Simulation summary

According to vdW-DF-C09, TaRu2 (space group Fd-3m) has a theoretical VBM–CBM gap of 0.00 eV.
According to GGA-PBEsol, BaCu2P4 (space group Fddd) has a theoretical VBM–CBM gap of 0.00 eV.
According to r²SCANh, ScCuSe2 (space group P-3m1) has a theoretical VBM–CBM gap of 0.96 eV.
According to HSE06, an YMoO3(1 0 0) slab (space group Pnma) (8.8-Å-thick slab) (remark: not the ground state) has a theoretical VBM–CBM gap of 1.27 eV.
According to r²SCAN, a calcium tungstate(0 1 0) slab (space group P2/c) (5.8-Å-thick slab) has a theoretical VBM–CBM gap of 4.83 eV.
According to r²SCAN, Ru3RhCo3 (space group R3m) has a theoretical VBM–CBM gap of 0.00 eV.
At the PBEsol+DMFT level, a ScInMnSe3(1 1 0) slab (space group Cmcm) (3.7-Å-thick slab) (remark: not the ground state) shows a theoretical VBM–CBM gap of 0.33 eV.
According to HSEsol, a MnHgTe2(11-20) slab (space group R-3m) (3.8-Å-thick slab) has a theoretical VBM–CBM gap of 1.56 eV.
According to HSE06, a CaRhSi(1 0 0) slab (space group P4/nmm) (8.2-Å-thick slab) has a theoretical VBM–CBM gap of 0.00 eV.
According to LDA, Sc4SbTe3S (space group Cm) has a theoretical VBM–CBM gap of 0.00 eV.
According to HISS, a CuZn2Al(1 0 0) slab (space group Pmmn) (6.4-Å-thick slab) has a theoretical VBM–CBM gap of 0.00 eV.
According to r²SCAN, a TaRhP(0 0 1) slab (space group Pnma) (14.3-Å-thick slab) has a theoretical VBM–CBM gap of 0.00 eV. As measured, bulk TaRhP (C37 (Co2Si type), Pnma) has a band gap of 0 eV (a metal, no gap).